Simulation summary

HfWO5 (Pmma)
functional: r2SCAN
calculated band gap Eg: 0.49 eV

monoclinic Cr5Te8 (#12), neutral Cr vacancy (V_{Cr}) (site 2 of 3), 26-site supercell, μ_Te at the Te-rich limit
functional: PBEsol
formation energy: 0.45 eV